PBE gives MnCuCd2 [P4/mmm] (-1.2% biaxial strain in the (001) plane) a perpendicular strain ε⊥ along the (001) normal of 2.345 %.

PBEsol gives CoNi [#123] ((001)-plane biaxial strain: +1.5%) a perpendicular strain ε⊥ along the (001) normal of -1.722 %.

PBE gives Sr3Ti2HfO9 [#123] ((001)-plane biaxial strain: +0.75%) a perpendicular strain ε⊥ along the (001) normal of -0.390 %.

PBEsol predicts that Na2Mg2CS [#99] ((001)-plane biaxial strain: -1.5%) has a perpendicular strain ε⊥ along the (001) normal of 0.963 %.